Simulation summary

| Formula | Space group | System | Functional | Remark | Result |
|---|---|---|---|---|---|
| uncovered (111) face of copper | - | surface Cu atom (bonded to 9 Cu, and to Al of the adsorbate; level with the adsorbate-free surface's top heavy atom) beside intact adsorbed AlH3(NEtMe2), at a coverage of 1.14/nm² | RPBE ΔSCF on r2SCAN+rVV10 geometries | its lab check passed, but had no case like this; at best metastable, as a reacted form is lower | binding energy of the Cu 2p3/2 photoemission line (zero at the Fermi level, calibrated using one measured line) 932.71 eV; Cu 2p3/2 core-level shift with respect to the substrate line -0.10 eV |
| 4H-SiC | P63mc | Cl on C's site next to vanadium (V, which isn't a vacancy) on Si's site, 4H polytype, charge +2, spin 1, on the quasi-cubic site of C and the quasi-cubic site of Si, about C3v symmetry, nucleus: C with 3 Si at 1.84 to 1.85 Å and 1 V at 1.98 Å, 1.98 Å from the atom with the most spin, mean of 3 alike | DD-PBE0 on HSE06 geometries | - | isotropic ¹³C hyperfine coupling constant -9.85 MHz; dipolar part of the ¹³C hyperfine interaction, (A∥ − A$_{iso}$)/2 1.71 MHz; local spin population from Voronoi analysis 0.008 electrons |